- perovskite KCoF3 (Pm-3m): HSE06+D3 calculated energy band gap 5.06 eV